Ru$_4$C$_3$Si (space group R3) | PET-OMat-S (machine-learned potential) | modulus of rigidity (Hill average): 39.02 GPa | E$_{VRH}$: 107.1 GPa | C11: 242.8 GPa | C12: 112.9 GPa | C13: 94.35 GPa | C33: 184.9 GPa